Calculated properties

* Sn2ZrCo2 (I4/mmm): DFT (PBEsol) calculated density 8.495 g/cm3, avg. NN distance rNN 2.573 Å, a-axis length 3.971 Å, lattice constant c 11.07 Å, average distance from the Sn site to its 5 nearest neighbors 2.491 Å
* α-Hg2MoO4 (C2/c), +2.4% uniaxial strain along [001]: rev-vdW-DF2 average electron effective mass 0.54 m₀
* Co8MoNbTa2 (P3m1), +1.6% [0001] uniaxial strain: DFT (PBEsol) calculated E_gap 0.00 eV
* MnCr3Si4 (R3): DFT-LDA average volume per atom 11.4 Å^3/atom
* WSe2, ultrathin sheet: r2SCAN meta-GGA (remark: without LO-TO splitting) highest optical phonon frequency at Γ 307 cm^-1
* ScInGeS (P3m1): PBE+D3(BJ) average volume per atom 24.4 Å^3/atom
* Hf2BiLiO6 (I-42m), at p = 16 GPa: DFT (PBEsol) average volume per atom 11.7 Å^3/atom
* AlZn2V (P4/mmm), biaxially strained by -3% in the (100) plane, cell otherwise fixed: r2SCAN meta-GGA calculated E_gap 0.00 eV
* MoTaNb2P4 (P-6m2), at the lattice parameters of W2TaMoP4: PW91 mean density of states in a window of roughly ±0.4 eV centred on EF 0.328 states/eV per atom
* TiHf2SiO8 (Cmm2), under biaxial strain of -2% in the (100) plane: DFT (PBE) average volume per atom 10.7 Å^3/atom
* SnPbAs2 (R3m): DFT (PBE) average volume per atom 32.6 Å^3/atom
* antiperovskite Ca3SbN, -2% [110] uniaxial strain: PET-OMat-S (machine-learned potential) (remark: without LO-TO splitting) highest optical phonon frequency at Γ 327 cm^-1
* TiZrPb2O6 (P4/mmm): r2SCAN meta-GGA average volume per atom 13.4 Å^3/atom
* InVO4 (Cmmm): DFT (PBEsol) formation energy per atom -1.95 eV atom⁻¹
* GaInSc2O6 (R3): DFT (PBEsol) calculated E_gap 3.69 eV
* HfWFe2 (P4/mmm): SevenNet-l3i5 (machine-learned potential) wavenumber of the lowest-lying optical phonon at the Brillouin zone centre (negative if imaginary) 63.91 cm^-1
* GaIn3Te2Se2 (P3m1), under biaxial strain of +0.5% in the (0001) plane: PET-OMAD-S+D3(BJ) (machine-learned potential) average volume per atom 29.1 Å^3/atom
* LuLaO3 (Pnma): PET-OMat-S (machine-learned potential) average volume per atom 14.7 Å^3/atom
* cubic HfO2: DFT (PBEsol) (remark: doubtful) stiffness matrix element C12 110.4 GPa, VRH Poisson's ratio 0.307, longitudinal sound velocity vl (polycrystalline) 6.261 km s⁻¹ [experiment: HfO2 (phase not stated): Poisson's ratio 0.25 (bulk value)]
* ordered Al0.5Ga0.5Bi (P4/mmm): DFT (PBE) formation energy per atom 0.18 eV atom⁻¹
* AgBiO2 (P4mm): DFT (PBE) (remark: doubtful: the gap is so narrow that the bands may be crossed or inverted) calculated E_gap 0.14 eV
* ZrSeTe, sheet: DFT-LDA work function Φ 5.12 eV
* LuTlO2 (R-3m): r2SCAN meta-GGA (remark: without LO-TO splitting) highest optical phonon frequency at Γ 489 cm^-1
* HgMnSSe (Cm), +4.5% biaxial strain in the (001) plane: DFT (PBEsol) a-axis length 7.304 Å, lattice constant b 4.316 Å, lattice constant c 6.471 Å, calculated density 5.968 g/cm3, avg. NN distance rNN 2.454 Å, min. Mn–1NN distance 2.355 Å
* Gd2O3 (P-3m1), on the lattice of La2O3: DFT (PBE) highest spin magnetic moment among all atomic sites 6.907 μ_B
* CdSeO3 (Pnma), under biaxial strain of +1.6% in the (010) plane: DFT (PBE) calculated lowest direct bandgap 3.478 eV
* Bi4Mn2CdCa (Pmm2): MACE-MPA-0 (machine-learned potential) (remark: without LO-TO splitting) highest optical phonon frequency at Γ 159 cm^-1
* EuTiO3 (I4/mcm), +1.2% biaxial strain in the (001) plane: MACE-MPA-0 (machine-learned potential) strain-induced change in total energy 3.127 meV atom⁻¹, mean in-plane normal stress in the tension-positive convention 3.365 GPa
* Sr2KAsI2 (P-6m2): DFT (PBEsol) (remark: doubtful) static relative permittivity 10.1
* Ni3CoFe2B6 (Amm2): SevenNet-0 (machine-learned potential) formation energy per atom -0.32 eV atom⁻¹
* ordered Cd0.5Zn0.5O (P3m1), at p = 20 GPa: DFT (PBEsol) (remark: without LO-TO splitting) highest optical phonon frequency at Γ 668 cm^-1
* CuCl (I4_1/amd), +2.4% [100] uniaxial strain: DFT (PBEsol) lattice constant c 8.702 Å, calculated density 4.029 g/cm3, avg. NN distance rNN 2.124 Å, min. Cu–1NN distance 2.123 Å, maximum distance from Cu to its first-shell neighbors 2.125 Å, average transverse strain -0.713 % [experiment: unstrained CuCl (nantokite, F-43m): density 4.134 g/cm³ (X-ray density)]